Simulation summary

Task: estimate the r2SCAN meta-GGA result for C on O's site next to a vacancy of O in monoclinic HfO2 (P21/c) (charge 0, on the O site with 3 Hf at 2.04 to 2.14 Å and the O site with 4 Hf at 2.14 to 2.25 Å) (remark: such values missed their lab check).
Answer: initial-state O 1s ΔBE referenced to the defect-free host (1 atom, distance to defect center 2.7 Å, algebraic minimum over 2 nonequivalent sites at that distance) -0.25 eV, initial-state O 1s core-level shift (CLS, binding-energy scale) from pristine bulk for one atom in the shell 2.7 Å from the defect center, higher in value of the shell's 2 site classes -0.07 eV, O 1s EB(defective) − EB(pristine), initial state only, single atom, 3rd highest value of 3 kinds of site at 2.9 Å from the defect centre -0.19 eV, initial-state O 1s core-level shift (ΔBE) from pristine bulk for one atom in the shell 2.9 Å from the defect center, ranked 2nd of the shell's 3 site classes by decreasing value 0.17 eV, initial-state ΔEB(O 1s), defective minus perfect crystal, for a single atom 2.9 Å from the defect centre (highest signed value of 3 site types there) 0.25 eV and initial-state O 1s ΔBE referenced to the defect-free host (1 atom, distance to defect center 3.0 Å, algebraic minimum over 2 nonequivalent sites at that distance) -0.12 eV

Q: What does r2SCAN meta-GGA give for F on O's site next to interstitial H in HfSiO4 (I41/amd) (charge 0) (remark: such values missed their lab check)?
A: The O 1s EB(defective) − EB(pristine) in the initial-state picture for an atom 2.3 Å from the defect centre is 0.01 eV, the O 1s EB(defective) − EB(pristine) in the initial-state picture for an atom 2.6 Å from the defect centre is -0.15 eV, the initial-state O 1s ΔBE referenced to the defect-free host (1 atom, distance to defect center 2.7 Å, algebraic minimum over 2 nonequivalent sites at that distance) is 0.00 eV, the initial-state O 1s core-level shift (CLS, binding-energy scale) from pristine bulk for one atom in the shell 2.7 Å from the defect center, higher in value of the shell's 2 site classes is 0.06 eV, the initial-state O 1s ΔBE referenced to the defect-free host (1 atom, distance to defect center 2.8 Å, algebraic minimum over 2 nonequivalent sites at that distance) is -0.44 eV and the initial-state O 1s core-level binding energy shift relative to the pristine crystal, averaged over 2 atoms at 2.8 Å from the defect center (higher value of 2 inequivalent site types at that distance) is 0.03 eV.

Q: What does r2SCAN meta-GGA give for Ga on Al's site next to interstitial H in alpha-Al2O3 (R-3c) (charge -1) (remark: such values missed their lab check)?
A: The mean initial-state O 1s binding energy shift of 3 atoms at 1.9 Å from the defect centre, relative to the pristine crystal is -0.57 eV, the mean initial-state O 1s binding energy shift of 3 atoms at 2.6 Å from the defect centre, relative to the pristine crystal is -0.46 eV, the mean initial-state O 1s binding energy shift of 3 atoms at 2.9 Å from the defect centre, relative to the pristine crystal is -0.58 eV and the O 1s EB(defective) − EB(pristine) in the initial-state picture for an atom 4.2 Å from the defect centre is -0.46 eV.

Q: What does r2SCAN meta-GGA give for the hydrogen–hydrogen complex (H_i–H_i) in ZrHfO4 (Pc, no. 7) (polar orthorhombic, layer-by-layer Hf/Zr ordering on (001), defect charge 0) (remark: such values missed their lab check)?
A: The O 1s EB(defective) − EB(pristine) in the initial-state picture for an atom 4.4 Å from the defect centre is 0.11 eV.

Q: What does r2SCAN meta-GGA give for a vacancy of O next to a vacancy of Ti in anatase TiO2 (I41/amd) (charge -2) (remark: such values missed their lab check; HSE06 may give another structure)?
A: The O 1s EB(defective) − EB(pristine) in the initial-state picture for an atom 2.0 Å from the defect centre is -0.44 eV, the mean initial-state O 1s binding energy shift of 2 atoms at 2.2 Å from the defect centre, relative to the pristine crystal is -0.49 eV, the O 1s EB(defective) − EB(pristine) in the initial-state picture for an atom 2.7 Å from the defect centre is -0.73 eV, the O 1s EB(defective) − EB(pristine) in the initial-state picture for an atom 2.9 Å from the defect centre is -0.45 eV, the O 1s EB(defective) − EB(pristine) in the initial-state picture for an atom 3.1 Å from the defect centre is 0.14 eV and the O 1s EB(defective) − EB(pristine) in the initial-state picture for an atom 3.3 Å from the defect centre is -0.03 eV.

Q: What does r2SCAN meta-GGA give for gallium substituting for magnesium (GaMg) in MgO (Fm-3m, no. 225) (charge state +1) (remark: such values missed their lab check)?
A: The mean initial-state O 1s binding energy shift of 6 atoms at 2.0 Å from the defect centre, relative to the pristine crystal is 0.98 eV.

Task: estimate the r2SCAN meta-GGA result for the oxygen–oxygen complex (O_i–O_i) in ZnGaInO4 (P2/m, no. 10) (row-ordered Ga/Zn, charge state -2, at the O site coordinated by 2 Ga (1.89–1.90 Å) and 2 Zn (1.99–2.34 Å)) (remark: such values missed their lab check).
Answer: initial-state O 1s ΔBE referenced to the defect-free host (1 atom, distance to defect center 1.3 Å, algebraic minimum over 2 nonequivalent sites at that distance) -2.64 eV, initial-state O 1s core-level shift (CLS, binding-energy scale) from pristine bulk for one atom in the shell 1.3 Å from the defect center, higher in value of the shell's 2 site classes 0.59 eV, O 1s EB(defective) − EB(pristine) in the initial-state picture for an atom 1.7 Å from the defect centre 0.12 eV, O 1s EB(defective) − EB(pristine) in the initial-state picture for an atom 2.6 Å from the defect centre -0.63 eV, O 1s EB(defective) − EB(pristine) in the initial-state picture for an atom 2.7 Å from the defect centre -1.13 eV and O 1s EB(defective) − EB(pristine) in the initial-state picture for an atom 2.9 Å from the defect centre -0.97 eV

Q: What does r2SCAN meta-GGA give for the sulfur–vacancy complex (SO–VSi) in quartz (SiO2) (P3221, no. 154) (charge state -2) (remark: such values missed their lab check)?
A: The O 1s EB(defective) − EB(pristine) in the initial-state picture for an atom 1.1 Å from the defect centre is -2.73 eV, the O 1s EB(defective) − EB(pristine) in the initial-state picture for an atom 1.8 Å from the defect centre is -1.49 eV, the O 1s EB(defective) − EB(pristine) in the initial-state picture for an atom 2.4 Å from the defect centre is -5.01 eV, the O 1s EB(defective) − EB(pristine) in the initial-state picture for an atom 2.9 Å from the defect centre is -2.10 eV, the O 1s EB(defective) − EB(pristine) in the initial-state picture for an atom 3.0 Å from the defect centre is -2.12 eV and the O 1s EB(defective) − EB(pristine) in the initial-state picture for an atom 3.2 Å from the defect centre is -1.73 eV.

Q: What does r2SCAN meta-GGA give for interstitial O in rutile SnO2 (P42/mnm) (charge 0) (remark: such values missed their lab check)?
A: The O 1s EB(defective) − EB(pristine) in the initial-state picture for an atom 0.0 Å from the defect centre is 1.37 eV, the O 1s EB(defective) − EB(pristine) in the initial-state picture for an atom 1.5 Å from the defect centre is 1.39 eV, the O 1s EB(defective) − EB(pristine) in the initial-state picture for an atom 2.5 Å from the defect centre is -0.12 eV, the O 1s EB(defective) − EB(pristine) in the initial-state picture for an atom 2.6 Å from the defect centre is -0.16 eV, the initial-state O 1s ΔBE referenced to the defect-free host (1 atom, distance to defect center 2.8 Å, algebraic minimum over 2 nonequivalent sites at that distance) is -0.06 eV and the initial-state O 1s core-level shift (CLS, binding-energy scale) from pristine bulk for one atom in the shell 2.8 Å from the defect center, higher in value of the shell's 2 site classes is 0.23 eV.

Q: What does r2SCAN meta-GGA give for N on O's site next to Si on Zr's site in monoclinic ZrO2 (P21/c) (charge +3, on the O site with 3 Zr at 2.05 to 2.16 Å) (remark: such values missed their lab check)?
A: The initial-state O 1s ΔBE referenced to the defect-free host (1 atom, distance to defect center 1.9 Å, algebraic minimum over 2 nonequivalent sites at that distance) is 2.07 eV, the initial-state O 1s core-level shift (CLS, binding-energy scale) from pristine bulk for one atom in the shell 1.9 Å from the defect center, higher in value of the shell's 2 site classes is 2.45 eV, the O 1s EB(defective) − EB(pristine) in the initial-state picture for an atom 2.2 Å from the defect centre is 0.78 eV, the O 1s EB(defective) − EB(pristine) in the initial-state picture for an atom 2.3 Å from the defect centre is 0.88 eV, the mean initial-state O 1s binding energy shift of 2 atoms at 2.7 Å from the defect centre, relative to the pristine crystal is 0.90 eV and the initial-state O 1s ΔBE referenced to the defect-free host (1 atom, distance to defect center 3.1 Å, algebraic minimum over 2 nonequivalent sites at that distance) is 0.59 eV.

Q: What does r2SCAN meta-GGA give for F on O's site next to a vacancy of Y in cubic Y2O3 (Ia-3) (charge -2, on the Y site with 6 O at 2.28 Å) (remark: such values missed their lab check)?
A: The O 1s EB(defective) − EB(pristine) in the initial-state picture for an atom 2.6 Å from the defect centre is -1.13 eV, the O 1s EB(defective) − EB(pristine) in the initial-state picture for an atom 2.7 Å from the defect centre is -1.14 eV, the mean initial-state O 1s binding energy shift of 2 atoms at 3.1 Å from the defect centre, relative to the pristine crystal is -1.25 eV, the initial-state O 1s ΔBE referenced to the defect-free host (1 atom, distance to defect center 3.4 Å, algebraic minimum over 2 nonequivalent sites at that distance) is -0.40 eV, the initial-state O 1s core-level shift (CLS, binding-energy scale) from pristine bulk for one atom in the shell 3.4 Å from the defect center, higher in value of the shell's 2 site classes is -0.32 eV and the initial-state O 1s ΔBE referenced to the defect-free host (1 atom, distance to defect center 3.7 Å, algebraic minimum over 2 nonequivalent sites at that distance) is -0.51 eV.

Task: estimate the r2SCAN meta-GGA result for selenium substituting for oxygen (SeO) in cubic In2O3 (charge state +2) (remark: such values missed their lab check).
Answer: O 1s EB(defective) − EB(pristine) in the initial-state picture for an atom 1.8 Å from the defect centre 2.32 eV, initial-state O 1s ΔBE referenced to the defect-free host (1 atom, distance to defect center 3.0 Å, algebraic minimum over 2 nonequivalent sites at that distance) 0.62 eV, initial-state O 1s core-level shift (CLS, binding-energy scale) from pristine bulk for one atom in the shell 3.0 Å from the defect center, higher in value of the shell's 2 site classes 0.77 eV, O 1s EB(defective) − EB(pristine) in the initial-state picture for an atom 3.1 Å from the defect centre 0.60 eV, initial-state O 1s ΔBE referenced to the defect-free host (1 atom, distance to defect center 3.3 Å, algebraic minimum over 2 nonequivalent sites at that distance) 1.03 eV and initial-state O 1s core-level shift (CLS, binding-energy scale) from pristine bulk for one atom in the shell 3.3 Å from the defect center, higher in value of the shell's 2 site classes 1.09 eV

Task: estimate the r2SCAN meta-GGA result for fluorine substituting for oxygen (FO) in rutile GeO2 (P42/mnm, no. 136) (charge state +1) (remark: such values missed their lab check).
Answer: O 1s EB(defective) − EB(pristine) in the initial-state picture for an atom 3.2 Å from the defect centre 0.24 eV, mean initial-state O 1s binding energy shift of 2 atoms at 3.8 Å from the defect centre, relative to the pristine crystal 0.46 eV and O 1s EB(defective) − EB(pristine) in the initial-state picture for an atom 3.9 Å from the defect centre 0.58 eV

Task: estimate the r2SCAN meta-GGA result for Sn on Al's site in rhombohedral LaAlO3 (R-3c) (charge +1) (remark: such values missed their lab check).
Answer: mean initial-state O 1s binding energy shift of 6 atoms at 2.0 Å from the defect centre, relative to the pristine crystal 0.64 eV

Task: estimate the r2SCAN meta-GGA result for ruthenium substituting for zinc (RuZn) in wurtzite ZnO (charge state +2) (remark: such values missed their lab check).
Answer: mean initial-state O 1s binding energy shift of 3 atoms at 1.9 Å from the defect centre, relative to the pristine crystal 1.98 eV, O 1s EB(defective) − EB(pristine) in the initial-state picture for an atom 2.1 Å from the defect centre 1.11 eV and O 1s EB(defective) − EB(pristine) in the initial-state picture for an atom 2.2 Å from the defect centre 1.08 eV

Q: What does r2SCAN meta-GGA give for the fluorine–phosphorus complex (FO–PSi) in sinoite (Si2N2O) (charge state -2) (remark: such values missed their lab check)?
A: The O 1s EB(defective) − EB(pristine) in the initial-state picture for an atom 4.0 Å from the defect centre is -1.29 eV, the N 1s EB(defective) − EB(pristine) in the initial-state picture for an atom 4.1 Å from the defect centre is -0.76 eV, the O 1s EB(defective) − EB(pristine) in the initial-state picture for an atom 4.1 Å from the defect centre is -1.56 eV and the N 1s EB(defective) − EB(pristine) in the initial-state picture for an atom 4.4 Å from the defect centre is -0.72 eV.

Task: estimate the r2SCAN meta-GGA result for the carbon–nitrogen complex (CO–NO) in monoclinic Ga2O3 (charge state +3, at the O site coordinated by 3 Ga at 1.84–1.94 Å) (remark: such values missed their lab check).
Answer: O 1s EB(defective) − EB(pristine) in the initial-state picture for an atom 1.7 Å from the defect centre 2.93 eV, O 1s EB(defective) − EB(pristine) in the initial-state picture for an atom 2.8 Å from the defect centre 0.73 eV, O 1s EB(defective) − EB(pristine) in the initial-state picture for an atom 3.1 Å from the defect centre 0.89 eV, O 1s EB(defective) − EB(pristine) in the initial-state picture for an atom 3.4 Å from the defect centre 1.01 eV, O 1s EB(defective) − EB(pristine) in the initial-state picture for an atom 3.5 Å from the defect centre 1.34 eV and O 1s EB(defective) − EB(pristine) in the initial-state picture for an atom 3.6 Å from the defect centre 1.57 eV